Calculated properties

| crystal | space group | case | theory | remark | result | experiment |
|---|---|---|---|---|---|---|
| Nb5Pb | Cmmm, No. 65 | - | r²SCAN | - | theoretical density 9.870 g/cm³; average nearest-neighbour interatomic distance 2.842 Å; cell length a 4.677 Å; b-axis length 13.82 Å; c lattice constant 3.497 Å; ⟨d_NN⟩ (Pb site, 14-fold coordination) 3.120 Å | - |
| Cs2PtF5 | P4/mmm | - | r²SCAN | - | theoretical density 5.198 g/cm³; average nearest-neighbour interatomic distance 2.310 Å; cell length a 6.334 Å; c lattice constant 4.426 Å; ⟨d_NN⟩ (Cs site, 10-fold coordination) 3.160 Å | - |
| Cs4AuI2Cl | P-1, No. 2 | - | r²SCAN | - | theoretical density 4.014 g/cm³; average nearest-neighbour interatomic distance 3.679 Å; cell length a 10.58 Å; b-axis length 10.60 Å; c lattice constant 10.60 Å; ⟨d_NN⟩ (Cs site, 6-fold coordination) 3.750 Å | - |
| La2CrCu3P4 | P-4m2 | - | r²SCAN | - | theoretical density 6.188 g/cm³; average nearest-neighbour interatomic distance 2.539 Å; cell length a 4.281 Å; c lattice constant 9.436 Å; average Cu-site bond length (first coordination sphere) 2.417 Å | - |
| CaZrWO6 | P312, No. 149 | - | r²SCAN | - | theoretical density 5.600 g/cm³; cell length a 5.348 Å; c lattice constant 4.922 Å | - |
| Co2RhNi2Al5 | P4mm, No. 99 | - | GGA-PBEsol | - | theoretical density 6.625 g/cm³; average nearest-neighbour interatomic distance 2.474 Å; cell length a 2.885 Å; c lattice constant 14.25 Å; ⟨d_NN⟩ (Rh site, 14-fold coordination) 2.703 Å | - |
| Pt2SSeTe2 | R3m, No. 160 | - | r2SCAN+rVV10 | - | theoretical density 9.216 g/cm³; average nearest-neighbour interatomic distance 2.615 Å; cell length a 3.792 Å; c lattice constant 32.83 Å; average Pt-site bond length (first coordination sphere) 2.618 Å | - |
| LaBaO2Br | I4mm, No. 107 | - | r²SCAN | - | theoretical density 5.340 g/cm³; average nearest-neighbour interatomic distance 2.639 Å; cell length a 4.203 Å; c lattice constant 13.67 Å | - |
| cubic K2SnCl6 | Fm-3m | +2% biaxial strain in the (001) plane | r²SCAN | - | theoretical density 2.673 g/cm³; average nearest-neighbour interatomic distance 2.685 Å; shortest bond length from Sn to its first coordination sphere 2.432 Å; first-shell Sn bond distance (max.) 2.450 Å; ε_zz (z normal to the (001) plane) -2.120 % | unstrained K2SnCl6 (cubic, Fm-3m): density 2.71 g/cm³ |
| Rh3Ni3Ru2Al8 | P4/mmm, No. 123 | ordered P4/mmm structure with 83% unlike-atom pairs | r²SCAN | - | theoretical density 7.364 g/cm³; average nearest-neighbour interatomic distance 2.544 Å; cell length a 4.186 Å; c lattice constant 11.62 Å | - |
| Fe2CoPt3Ni2 | R3m, No. 160 | - | GGA-PBEsol | - | theoretical density 14.23 g/cm³; average nearest-neighbour interatomic distance 2.518 Å; cell length a 2.643 Å; c lattice constant 50.53 Å; ⟨d_NN⟩ (Pt site, 12-fold coordination) 2.683 Å | - |
| TaW2Mo3 | I4/mmm, No. 139 | - | r²SCAN | - | theoretical density 14.44 g/cm³; average nearest-neighbour interatomic distance 2.745 Å; cell length a 4.489 Å; c lattice constant 19.10 Å; ⟨d_NN⟩ (W site, 8-fold coordination) 2.748 Å | - |
| Ru2Co2Ag | I4mm, No. 107 | - | GGA-PBEsol | - | theoretical density 11.15 g/cm³; average nearest-neighbour interatomic distance 2.493 Å; cell length a 2.611 Å; c lattice constant 18.69 Å; ⟨d_NN⟩ (Ag site, 12-fold coordination) 2.737 Å | - |
| TiIrCuIn | F-43m | - | r²SCAN | - | theoretical density 11.18 g/cm³; average nearest-neighbour interatomic distance 2.723 Å; cell length a 6.289 Å; ⟨d_NN⟩ (Ti site, 8-fold coordination) 2.723 Å | - |
| Hg2Pb3S4Se | I-4m2 | - | HSE | - | theoretical density 6.328 g/cm³; average nearest-neighbour interatomic distance 2.706 Å; cell length a 4.443 Å; c lattice constant 32.70 Å; ⟨d_NN⟩ (Pb site, 4-fold coordination) 2.875 Å | - |
| LaCr2AlO6 | R3, No. 146 | - | HSE | not the ground state | theoretical density 5.675 g/cm³; average nearest-neighbour interatomic distance 1.987 Å; cell length a 5.209 Å; c lattice constant 13.67 Å; ⟨d_NN⟩ (La site, 6-fold coordination) 2.494 Å | - |
| CdHg3S4 | Pmm2, No. 25 | - | HSE | - | theoretical density 6.740 g/cm³; average nearest-neighbour interatomic distance 2.559 Å | - |
| MgPd4O8 | R-3m, No. 166 | - | r²SCAN | - | theoretical density 5.948 g/cm³; average nearest-neighbour interatomic distance 2.037 Å; cell length a 6.145 Å; c lattice constant 14.80 Å; ⟨d_NN⟩ (Mg site, 6-fold coordination) 2.119 Å | - |
| ε-iron monosilicide | P2_13, No. 198 | ε_biax = -1.5% in the (110) plane | HSE | - | theoretical density 6.770 g/cm³; average nearest-neighbour interatomic distance 2.226 Å; shortest bond length from Fe to its first coordination sphere 2.213 Å; first-shell Fe bond distance (max.) 2.694 Å; ε_zz (z normal to the (110) plane) 0.800 % | unstrained FeSi (fersilicite, P213): density 5.95 g/cm³ |
| Mn15Co | Cmmm, No. 65 | - | GGA-PBEsol | doubtful | theoretical density 8.700 g/cm³; average nearest-neighbour interatomic distance 2.443 Å; cell length a 6.869 Å; b-axis length 7.010 Å; c lattice constant 6.999 Å; ⟨d_NN⟩ (Mn site, 8-fold coordination) 2.453 Å | - |
| LiAgScAlSe4 | Ama2, No. 40 | - | HSE | - | theoretical density 4.060 g/cm³; average nearest-neighbour interatomic distance 2.433 Å; cell length a 8.210 Å; b-axis length 8.453 Å; c lattice constant 11.85 Å | - |
| Mg2AlO4 | I4/mmm, No. 139 | - | r²SCAN | - | theoretical density 3.374 g/cm³; average nearest-neighbour interatomic distance 1.856 Å; cell length a 3.630 Å; c lattice constant 10.43 Å; ⟨d_NN⟩ (Mg site, 9-fold coordination) 2.398 Å | - |
| Co3Sn2AgIn2 | R3m | - | r²SCAN | - | theoretical density 8.938 g/cm³; average nearest-neighbour interatomic distance 2.699 Å; cell length a 4.346 Å; c lattice constant 25.62 Å; ⟨d_NN⟩ (Sn site, 14-fold coordination) 3.047 Å | - |
| LaInHgTe3 | Cmcm, No. 63 | - | HSE | - | theoretical density 6.629 g/cm³; average nearest-neighbour interatomic distance 3.017 Å; cell length a 4.564 Å; b-axis length 15.35 Å; c lattice constant 11.97 Å; ⟨d_NN⟩ (Hg site, 4-fold coordination) 2.862 Å | - |